Calculated properties

We ran r²SCAN on Hf2GeO6 in P-1 and found that its formation energy from the elements is -3.11 eV/atom.
We ran r²SCAN on TiTa3C (titanium tantalum carbide) in Pm and found that its formation energy from the elements is -0.35 eV/atom.
We ran r²SCAN on Pa2HfO7 (protactinium hafnium oxide) in R-3m and found that its formation energy from the elements is -3.79 eV/atom.
When Mn2Ti3N5 in P4/mmm is calculated with r²SCAN+U, the formation energy from the elements is -1.14 eV/atom.
We ran r²SCAN on Ti4GaB6 (titanium gallium boride) in P-6m2 and found that its formation energy from the elements is -1.00 eV/atom.
When TaFeAl2 intermetallic in P1 is calculated with r²SCAN, the formation energy from the elements is -0.29 eV/atom.
When Co2FeRuS5 (cobalt iron ruthenium sulfide) in I-4 is calculated with r²SCAN+rVV10, the formation energy from the elements is -0.51 eV/atom.
When pyrochlore Ca2Ru2O7 is calculated with r²SCAN, the formation energy from the elements is -1.97 eV/atom.
We ran r²SCAN+rVV10 on NiAu4S3 (nickel gold sulfide) in Pm and found that its formation energy from the elements is -0.13 eV/atom.
We ran r²SCAN+rVV10 on AlGe5Bi2 in P63/mmc and found that its formation energy from the elements is 0.24 eV/atom.
We ran r²SCAN on orthorhombic InVO4 and found that its formation energy from the elements is -2.28 eV/atom.
We ran r²SCAN on Th11Os14Ta4B2O20 in P4/mmm and found that its formation energy from the elements is -2.56 eV/atom.
When GeRuO4 in P2_12_12 is calculated with r²SCAN, the formation energy from the elements is -1.43 eV/atom.
When Co2B in Fddd is calculated with r²SCAN, the formation energy from the elements is -0.18 eV/atom.
We ran r²SCAN+rVV10 on HfGe4Bi5 in Pca2_1 and found that its formation energy from the elements is -0.06 eV/atom.
We ran r²SCAN on W9Si in P4/mmm and found that its formation energy from the elements is -0.05 eV/atom.